DFT results

We ran HSE on the (101) surface of La4YSn3 (I4/mcm) (11.1 Å film) and found that its work function is 3.07 eV. We ran GGA-PBEsol on the (100) face of BaBiLa (I4/mmm, tetragonal) (7.4 Å film) and found that its work function is 2.63 eV. We ran r²SCAN on the (110) face of Al₂RhTa (P4/mmm, tetragonal) (16.5 Å film) and found that its work function is 4.50 eV. When the (100) face of As₂NbRh (Pnma, orthorhombic) (8.5 Å film) is calculated with GGA-PBEsol, the work function is 4.69 eV. When the (100) face of GaPdRuZr (I4̄m2, tetragonal) (6.3 Å film) is calculated with GGA-PBEsol, the work function is 4.14 eV. We ran HSE on a (110) film of PdNiCu4 (about 9 Å thick, with Zn for the outermost Cu) and found that its work function is 4.46 eV. We ran r²SCAN on Cl substituting for S (site 3 of 4) in a sheet of Sn3GeS4Se4 (1 in 12) (remark: doubtful) and found that its work function is 5.37 eV. When the (0001) face of Au₃BaBi₃ (P6₃/m, hexagonal) (9.6 Å film) is calculated with GGA-PBEsol, the work function is 4.03 eV. We ran r²SCAN on a (100) surface slab of AsLaPdRhSb (about 9 Å thick (on the ordered crystal's own axes), with Ir for the outermost Rh) and found that its work function is 4.13 eV. When a (100) surface slab of N₅Ta₄ (about 14 Å thick, with O for the outermost N) is calculated with HSE, the work function is 2.98 eV. We ran optB88-vdW on a (010) surface slab of CuPdSr₃ (about 8 Å thick (on the ordered crystal's own axes), with Ca for the outermost Sr) and found that its work function is 3.08 eV. When the (010) face of GaMgZn (C2/m, monoclinic) (8.5 Å film) is calculated with r²SCAN, the work function is 4.39 eV. We ran DFT-LDA on the (100) surface of U2Fe2Sn (P4/mbm) (10.8 Å film) and found that its work function is 3.71 eV. We ran DFT-LDA on a 2D sheet of S₆Sn₂Ta (C2/m, monoclinic) (2 layers) (remark: doubtful) and found that its work function is 5.75 eV. When a (110) surface slab of GaO (about 9 Å thick, with In for the outermost Ga) is calculated with HSE03 (remark: doubtful: this k-mesh is coarse for a metal), the work function is 4.79 eV. When the (100) surface of Ag2CuSnSe4 (I-42m) (8.5 Å film) is calculated with r2SCAN+D3(BJ), the work function is 5.16 eV. When the (101̄1) face of Ba₆CaSr₈ (R3̄, rhombohedral) (8.6 Å film) is calculated with sX-LDA, the work function is 2.48 eV. When the (112̄0) face of NSc₂Sn (R3̄m, rhombohedral) (4.9 Å film) is calculated with optB88-vdW, the work function is 3.13 eV. When the (100) face of B₂Ir (Pmmn, orthorhombic) (7.8 Å film) is calculated with rVV10, the work function is 5.32 eV. We ran r²SCAN on the (001) surface of IrIn2O6 (P42/mnm) (19.7 Å film) and found that its work function is 4.74 eV. We ran HSE on the (112̄0) face of AuPd₂V (R3m, rhombohedral) (6.9 Å film) and found that its work function is 4.48 eV. We ran optB88-vdW on a (110) surface slab of CoLaP₂Pd (about 8 Å thick ({100} on the underlying tetragonal axes)) and found that its work function is 3.96 eV. We ran BLYP on the (111) surface of CrIr3 (Pm-3m) (6.5 Å film) (remark: doubtful) and found that its work function is 4.67 eV. When the (0001) surface of Cu3Si2 (R-3m) (9.8 Å film) is calculated with AM05, the work function is 4.96 eV.